Calculated properties

According to a collision-limit estimate on ωB97M-V//PBE0-D3(BJ), the gas-phase reaction Ag(dmap) → Ag + dmap (dmap: 1-dimethylamino-2-propoxo) (remark: not checked against measurements) has a log10 of an upper bound on the high-pressure rate constant in s⁻¹ (200 °C) of -7.9, a log10 of an upper bound on the high-pressure rate constant in s⁻¹ (300 °C) of -3.6 and a log10 of an upper bound on the high-pressure rate constant in s⁻¹ (400 °C) of -0.6.